HSE06 predicts that scandium atom replacing molybdenum in a free-standing 2H-MoTe2 monolayer (remark: such sites, shapes and spins missed their lab check) has a separation between the Sc atom and its closest neighbour, Te, for q = +1 of 2.82 angstrom, a Sc Bader charge, charge state +1 of 1.59 e, a separation between the Sc atom and its closest neighbour, Te, for q = 0 of 2.83 angstrom, a Sc Bader charge, charge state 0 of 1.59 e, a separation between the Sc atom and its closest neighbour, Te, for q = -1 of 2.82 angstrom and a Sc Bader charge, charge state -1 of 1.58 e.